First-principles data

optB86b-vdW gives a neutral Hf-on-Zr antisite in HfTiZr2O8 [I-42m] (48-atom cell) a calculated largest gap near EF of 3.423 eV and a calculated HOMO-LUMO gap of 3.423 eV.
optB88-vdW predicts that a neutral O interstitial in HfSn3C4 [P-43m] (32-atom cell) has a calculated largest gap near EF of 1.294 eV and a calculated HOMO-LUMO gap of 1.294 eV.
r2SCAN predicts that substitutional Br on the S site (Br(S)) in a sheet of tungsten disulphide (WS₂) (sublattice concentration 1/24) has a calculated largest gap near EF of 1.684 eV and a calculated HOMO-LUMO gap of 0.000 eV.
HSEsol gives a neutral missing S atom (v(S)) (next to 3 Hg and 1 Mg) in rhombohedral ordered Mg₀.₅Hg₀.₅S [R3m, No. 160] (28 atoms/cell) a calculated largest gap near EF of 1.907 eV and a calculated HOMO-LUMO gap of 1.907 eV.
HSEsol predicts that a neutral missing Ni atom (v(Ni)) in orthorhombic Na₂NiO₂ [Immm, No. 71] (35 atoms/cell) (remark: doubtful) has a calculated largest gap near EF of 1.582 eV.
r2SCAN gives Mn substituting for Cu in Cu2O [Pn-3m] (1 in 16) a calculated largest gap near EF of 0.485 eV and a calculated HOMO-LUMO gap of 0.000 eV. When undoped Cu2O (Pn-3m) is measured, the band gap is 2.0 eV (0 K).
r2SCAN predicts that rhombohedral Ga₂InN₃ [R3, No. 146] has a calculated largest gap near EF of 1.195 eV and a calculated HOMO-LUMO gap of 1.195 eV.
PBE predicts that a neutral missing N atom (v(N)) (next to 1 Al and 3 In) in trigonal ordered In₀.₅Al₀.₅N [P3m1, No. 156] (36 atoms/cell) has a calculated largest gap near EF of 1.648 eV and a calculated HOMO-LUMO gap of 0.000 eV. As measured, In0.5Al0.5N (alloy, wurtzite, P63mc) has an optical gap of 2.56 eV (film, sputtered on sapphire, degenerate n-type 10^20-10^21 cm-3, Burstein-Moss shifted).